Computed values

| formula | space group | method | bulk resistivity at room temperature [uOhm cm] |
|---|---|---|---|
| Ba4RhAuZn2 | P-6m2, #187 | DFT-r2SCAN | 71.0 |
| Y5Zr3Ni16As12 | P-62m, #189 | DFT-PBEsol | 190.0 |
| Zr4BN | Imma, #74 | DFT-r2SCAN | 32.0 |
| B2 YAu | Pm-3m | DFT-r2SCAN | 28.0 |